compound  system  method  remark  ¹⁷O quadrupolar coupling constant C_Q [MHz]  quadrupolar asymmetry
a-InGaZnO₄ (low density, 4.75 g/cc)  O atom (bonded to 1 In, 1 Ga and 2 Zn at 1.86 to 2.34 Å), pristine structure from quench run 8  r²SCAN  such values missed their lab check; a learned potential made the glass  2.81  0.78